silanol-terminated SiO2(101) in the α-cristobalite structure, α_OH = 4.9 OH/nm² (single silanols only), reaction O-Hf(MeCp)2(OMe)* + H2O → O-Hf(MeCp)2(OH)* + MeOH (co-reactant's ligand exchange; following O-H* + Hf(MeCp)2Me(OMe) → O-Hf(MeCp)2(OMe)* + CH4; the grafted Hf is bonded to one O of the surface), in-plane supercell area 1.63 nm²
functional: transition-state theory on rev-vdW-DF2//r2SCAN+rVV10
remark: r2SCAN+rVV10 missed its lab check on barriers; a higher saddle may lie on the way
log10 of the reaction rate per free site in s⁻¹ from the gas at 1 Torr and 100 °C: -7.4
log10 of the reaction rate per free site in s⁻¹ from the gas at 1 Torr and 200 °C: -5.6
log10 of the reaction rate per free site in s⁻¹ from the gas at 1 Torr and 300 °C: -4.5
log10 of the reaction rate per free site in s⁻¹ from the gas at 1 Torr and 400 °C: -3.6
log10(k/s⁻¹) from the adsorbed state at 100 °C: -5.0
log10(k/s⁻¹) from the adsorbed state at 200 °C: -1.5

H-terminated Si(110) except at the reaction site, reaction Si2H6(g) → Si2H5* + H* (dissociative adsorption) at two top atoms that surface each other across a trough (bare Si and bare Si), in-plane supercell area 1.25 nm²
functional: transition-state theory on RPBE//r2SCAN+rVV10
remark: r2SCAN+rVV10 missed its lab check on barriers; a barrierless path may exist
log10 of the reaction rate per free site in s⁻¹ from the gas at 1 Torr and 400 °C: -0.9
log10 of the reaction rate per free site in s⁻¹ from the gas at 1 Torr and 600 °C: 0.0
log10 of the reaction rate per free site in s⁻¹ from the gas at 1 Torr and 800 °C: 0.6
log10 of the reaction rate per free site in s⁻¹ from the gas at 1 Torr and 1000 °C: 1.0